With r2SCAN meta-GGA, we obtain for Rb2PtAs2 [Cmcm] a formation energy of -0.62 eV/atom. Experimentally, Zn(N3)2 (phase not stated) has a formation enthalpy of 52 kcal/mol, or 0.322 eV/atom (298.15 K). With HSE06 hybrid DFT, we obtain for Zn(N3)2 [C2] a formation energy of 0.47 eV/atom. With r2SCAN meta-GGA, we obtain for Rb4LaSb3O8 [P3m1] (no spin) a formation energy of -1.99 eV/atom. Calculations on IrPTe [Pbca] with r2SCAN meta-GGA yield a formation energy of -0.55 eV/atom. With r2SCAN meta-GGA, we obtain for Zn2VN3 [Cmc2_1] a formation energy of -0.59 eV/atom. Calculations on Mg8Cd4Zn4SeS15 [Cm] with r2SCANh yield a formation energy of -1.29 eV/atom. Calculations on Ti3O [P312] with r2SCAN meta-GGA yield a formation energy of -1.52 eV/atom. Calculations on Ta3Ru5B2 [P4/mbm] with r2SCAN meta-GGA yield a formation energy of -0.58 eV/atom. With PBE0, we obtain for Ga2Si2O7 [P2_1/c] a formation energy of -2.46 eV/atom. Calculations on Mg8Al8O7N8S [P1] with HSE06 hybrid DFT yield a formation energy of -1.96 eV/atom. With r2SCAN meta-GGA, we obtain for UMnZn2 [P2_1/m] a formation energy of -0.09 eV/atom. Calculations on CaFe2As2 [I4/mmm] with r2SCAN meta-GGA yield a formation energy of -0.58 eV/atom. Calculations on CsTlO2 [P63/mmc] with r2SCAN meta-GGA yield a formation energy of -1.05 eV/atom. Calculations on ThCu3 [Pmmn] with r2SCAN meta-GGA yield a formation energy of -0.05 eV/atom. Calculations on cubic BAs [F-43m] with HSE06 hybrid DFT yield a formation energy of -0.11 eV/atom. With r2SCAN meta-GGA, we obtain for Lu3PbC2 [P6_3/mmc] a formation energy of -0.58 eV/atom.